First-principles data

Within PBEsol+SOC, Sc2MnAuC (P4/mmm) (remark: not the ground state) is found to have a total magnetic moment per atom of 0.47 Bohr magnetons per atom.

Be4HgS5 (R3m) was studied in PET-MAD-S 1.6 (machine-learned potential), where its frequency of the lowest Γ-point optical mode (negative values denote imaginary frequencies) equals 35.10 cm^-1.

Ga5PSb4 (Cm) was studied in PET-OMAD-S (machine-learned potential), where its formation energy from the elements equals -0.15 eV per atom.

Within DFT (LDA), Li2PbGeCl6 (R3) is found to have an atomic volume of 21.3 A^3/atom.

TaAu (Cmme) (under 5 GPa) was studied in DFT-PBEsol, where its atomic volume equals 16.8 A^3/atom.

A15 Mo3Sn (Pm-3n) (+1.6% biaxial strain in the (110) plane) was studied in HISS, where its atomic volume equals 16.4 A^3/atom.

Within MS2, MgLaPd2Ga (I-4m2) is found to have an atomic volume of 20.1 A^3/atom.

Within DFT-PBEsol, In3AlN2As2 (C2) (remark: without LO-TO splitting) is found to have a highest-frequency Γ mode without LO–TO splitting of 647 cm^-1.